compound & system & method & remark & energy relative to 0.833 rutile TiO2 + 0.083 corundum Al2O3 [meV per formula unit] \\
\hline
rutile TiO2 with 2 Al for Ti and 1 O vacancy in 12 formula units & lowest arrangement found, stress-free & PBEsol & not checked against measurements & 138.1 \\